Calculations on the dissociation of adsorbed CH$_3$CH$_2$OH into adsorbed CH$_2$CH$_2$OH and H on Br-precovered Mo(110) (5.3 Br atoms per nm²) (1.12 nm² cell) with rev-vdW-DF2 (remark: this method missed its lab check on clean surfaces' barriers) yield an energy of the transition state less that on the clean surface, both relative to the gas of 0.51 eV.
With r2SCAN+rVV10//rev-vdW-DF2, we obtain for the reaction CH3OH* → CH3* + OH* on Ru(0001) precovered with 1.3 (EtCp) per nm² (1.59 nm² cell) (remark: the same calculation in rev-vdW-DF2 missed its lab check on clean surfaces' barriers; only an estimate, as no saddle converged; the clean surface's cell may differ in width) an energy of the transition state less that on the clean surface, both relative to the gas of -0.32 eV.